Computed values

When the point defect Nb_Ge in Ge4SeS3 (P-1) (ordered alloy, Wyckoff position 2i, coordinated by 3 S at an average distance of 2.44 Å) is calculated with HSE06, the shortest Nb–S separation, defect charge +2 is 2.46 Å, the distance of the Nb atom from the lattice site, charge +2 is 0.47 Å, the shortest Nb–S separation, defect charge +1 is 2.49 Å, the distance of the Nb atom from the lattice site, charge +1 is 0.56 Å, the shortest Nb–S separation, defect charge 0 is 2.52 Å and the distance of the Nb atom from the lattice site, charge 0 is 0.78 Å.